First-principles data

[harmonic transition-state theory on RPBE//rev-vdW-DF2] surface reaction SiO(ads) → O(ads) + Si(ads) on Si-terminated t-WSi2(112), t = tetragonal: 200 °C forward rate constant, log10(k/s⁻¹) = 7.8, 300 °C forward rate constant, log10(k/s⁻¹) = 8.6, 400 °C forward rate constant, log10(k/s⁻¹) = 9.2, log10 of the reaction probability per gas-surface collision at 300 °C = 0.0
[HSE06 on r2SCAN+rVV10 geometries] Er-substituted polar orthorhombic Hf0.5Zr0.5O2 with Er on 6.25% of cation sites and 1.56% of the O sites vacant to compensate it, (001) film at +2% biaxial strain, one quasi-random Hf15Zr15Er2O63 cell (remark: not checked against measurements; 4f levels left out): computed band gap (counting any defect levels) = 4.88 eV
[a collision-limit estimate on ωB97M-V//PBE0-D3(BJ)] gas-phase reaction Cu(hfac)(CO) → Cu(hfac) + CO, hfac: hexafluoroacetylacetonato (remark: not checked against measurements): log10(k∞,max/s⁻¹) at 200 °C = 2.4, log10(k∞,max/s⁻¹) at 300 °C = 5.1, log10(k∞,max/s⁻¹) at 400 °C = 6.9
[r2SCAN+rVV10] free-standing Hf0.5Zr0.5O2 slab (parent phase: monoclinic P21/c, orientation: (010), cation layers: 5), Hf and Zr in alternate planes, bare (remark: the same calculation in HSE06 missed its lab check; it may have no barrier to the lower form; only metastable; the k-mesh can miss a band edge): E_vac − E_VBM(bulk) on the side with the higher vacuum level = 8.15 eV, bulk-referenced ionization potential on the side with the lower vacuum level = 7.98 eV
[harmonic transition-state theory on optB88-vdW//rev-vdW-DF2] formation of SiCl2N(C(CH3)(NCH(CH3)2))(CH(CH3)2)* and Cl* from SiCl3N(C(CH3)(NCH(CH3)2))(CH(CH3)2)* on the NiSi(111) surface terminated by Ni and Si atoms (remark: the same calculation in rev-vdW-DF2 missed its lab check on barriers): log₁₀(k_−1/s⁻¹), reverse step, per site with θ = 1 for each reacting adsorbate, T = 300 °C = -7.4, log10 of the reaction probability per gas-surface collision at 300 °C = -2.3
[r2SCAN-D4//ωB97X-D3(BJ)] electron-impact ion-pair formation from gas-phase MoCl(CO) producing MoCl⁻ and CO⁺ (remark: not checked against measurements; a ground state's spin is unsure): reaction threshold energy from thermochemistry at 0 K = 14.33 eV
[ωB97M-V//ωB97X-D3(BJ)] cleavage of the MoF–S bond in gas-phase MoSF (remark: not checked against measurements): bond dissociation energy (BDE) at 0 K = 4.44 eV
[r2SCAN+rVV10] Si32C16O48H32 supercell representing OSG (SiCOH) with one CH2 bridge per three oxygen bridges, reaction Si-C + NH3 → Si-NH2 + H-C of one molecule with one Si-C bond, at one 1.86 Å bond picked for a low transition state, with the attacked Si bonded to 2 O and 2 C, and the leaving C to 2 H and 2 Si at angles of 105°, 106° and 126° to the bond (remark: not checked against measurements; the glass is a bond-switching model): reactant complex energy with respect to the isolated molecule and the empty glass = -0.37 eV
[RPBE//r2SCAN+rVV10] otherwise H-covered Si(001)-2×1, reaction BH2* + H* → BH* + H2(g) (elimination from an adsorbed fragment; the group's H leaves with the other site's H) at the two atoms of one dimer (Si-BH2 and Si-H), 2.36 nm² cell (remark: not checked against measurements): Ea = 2.57 eV
[HSE06 ΔSCF on r2SCAN geometries] a-GaZnO (Ga:Zn = 1:5), O atom (neighbours Ga at 1.85 Å (which has 4 O), Zn at 1.91 Å (4 O), Zn at 1.98 Å (3 O); 2.44 Å from the defect) at an O vacancy (charge 0; the missing O was bonded to 1 Ga and 3 Zn; nearest metals Zn at 1.3 Å, Zn at 1.6 Å, Zn at 1.8 Å, Ga at 2.3 Å and Zn at 3.3 Å) (remark: not checked against measurements; a learned potential made the glass): ΔEB(O 1s) with respect to the pristine-film O average = -0.33 eV
[RPBE//rev-vdW-DF2] RuH2(PF3)2 adsorbed on aluminum-terminated RuAl(100) after deposition of 7.4 at./nm² of aluminum, 1.07 nm² cell (remark: the same calculation in rev-vdW-DF2 missed its lab check on clean surfaces; an adsorbed state may be short-lived): adsorption energy difference from the bare surface (positive if weaker) = 0.58 eV
[DD-PBE0 on r2SCAN geometries] isolated Mg atom dissolved in compacted a-SiO2, charge 0, mean over cells' lowest sites (remark: not checked against measurements; the glass is a bond-switching model): E_sol (ref. free Mg atom) = -1.01 eV
[PBEsol on r2SCAN geometries] Ta atom occupying an Ru site in amorphous Ru37Ta37N26, mean over sites (remark: not checked against measurements; a learned potential made the glass; some hops differ from the host atom's; only 2 sites gave a value; sites were chosen for an easy hop of the host's atom): solute–vacancy binding energy for an adjacent Ru vacancy (positive = attraction) = 0.16 eV
[ωB97M-V//PBE0-D3(BJ)] gas-phase reaction Al(CH3)2F → Al(CH3)F + CH3 (remark: not checked against measurements): reaction enthalpy ΔrH at T = 298 K = 357.6 kJ/mol
[r2SCAN+rVV10] freestanding (001)-oriented HfO2 thin film 4 cation layers thick, cut from the ferroelectric orthorhombic Pca2_1 phase, polar axis c, bare, faces named by its polarization as cut (remark: not checked against measurements; the film left that phase as it relaxed, and what it became depends on the search): mean cation–anion bond length in cation layer 1 (numbered from the positively polarized face) = 2.047 Å, mean cation–anion bond length in cation layer 2 (numbered from the positively polarized face) = 2.090 Å, mean cation–anion bond length in cation layer 3 (numbered from the positively polarized face) = 2.090 Å, mean cation–anion bond length in cation layer 4 (numbered from the positively polarized face) = 2.047 Å
[r2SCAN+rVV10] Ruddlesden-Popper Ba2TiO4, (001) film at 0% biaxial strain, space group Fmm2 (remark: not checked against measurements): mean bond distance around Ba = 2.793 Å, min. Ba bond length = 2.740 Å, effective co-ordination number of barium = 8.9, maximum Ba displacement from the ideal position = 0.06 Å, mean bond distance around Ti = 1.980 Å, min. Ti bond length = 1.929 Å
[HSE06] corundum (Al2O3), Cr on the Al site (Cr_Al), net spin 2 μB at charge +1 and 3 μB at charge 0 (remark: such barriers missed their lab check, and real ones can be far lower): classical barrier to hole trapping by the defect in charge state 0, from configuration-coordinate curves = 0.04 eV, ΔEb for h⁺ capture (Marcus), initial charge state 0 = 0.03 eV
[rev-vdW-DF2] clean α-MoO3(010) surface with an adsorbed Mo_5 cluster, lowest form found, unreacted with the surface (remark: the same calculation in r2SCAN+rVV10 missed its lab check; an atom lies within the surface; a larger cell may hold a lower, longer shape): cluster binding energy per atom vs. separated adatoms on the surface (positive = bound) = 0.35 eV, detachment energy of one atom to an isolated adatom = 0.33 eV, E_form per atom (vs. bulk metal) = 0.98 eV, binding energy per atom relative to free atoms (positive = bound) = 5.78 eV, E_3 + E_2 − EN (adsorbed clusters, N the total number of atoms) = -0.65 eV
[B3LYP-D4/C-PCM] the first transition state in the aqueous cleavage of the Si-Si bond of Si(OH)3-SiH3 (a cluster model of silicon) by NH3, 3 further explicit waters, etchant at 1 mol/L, associative path; at this point: Si-N forms: Si-Si bond distance (bond to the leaving group) = 2.335 Å, magnitude of the unstable-mode frequency = 115 1/cm, silicon–nitrogen separation along the forming bond = 2.454 Å, forming bond–leaving group bond angle = 79 degrees
[r²SCAN] wz-AlN:Mg,Ti with 16.7% Mg and 16.7% Ti as percentages of all cation sites, (0001) film at +2% biaxial strain, one quasi-random Al32Mg8Ti8N48 cell (remark: the same calculation in r2SCAN+rVV10 missed its lab check): kt² = 22.0 %
[rev-vdW-DF2] SiBr2Cl2_ads → SiBr2Cl_ads + Cl_ads on silicon-terminated NbSi2(10-12) (remark: a lower path, on which other bonds change too, may exist): stretched Cl-Si bond length in the TS geometry (bond breaking) = 2.17 Å, absolute value of the transition-state imaginary frequency, frozen slab = 80 1/cm, net QTAIM charge on the adsorbate in the transition state = -0.25 e, ZPE difference between transition state and initial state = -0.02 eV
[r2SCAN on r2SCAN+rVV10 geometries] bare NiAl(110), surface Ni atom (bonded to 6 Al and 4 Ni, and to C of the adsorbate; level with the adsorbate-free surface's top heavy atom) beside intact adsorbed CO, coverage 1.08 per nm²: net Bader charge of the nickel atom in the ground state = -1.22 e, Ni Bader charge (core-hole state, incl. hole charge) = -0.54 e
[HSE06 on r2SCAN+rVV10 geometries] wurtzite GaN with Y on 50% of the cation sites, stress-free, one quasi-random Ga24Y24N48 cell, uniform polarization reversal through the layered hexagonal structure (remark: not checked against measurements): ferroelectric switching barrier = 146.6 meV per formula unit
[rev-vdW-DF2//r2SCAN+rVV10] HCl-adsorbed α-quartz SiO2(0001) (1.4 molecules/nm², initially bare with Si–O–Si termination), reaction HCl(g) → HCl(surface, split or whole), 1.44 nm² cell (remark: not checked against measurements; a rebuilt layer, which a real surface needn't reach): average ΔE of reaction over the coverage range from zero to the present coverage = -0.83 eV, mean energy change of the reaction on going from 0.7 nm⁻² to this coverage = -0.82 eV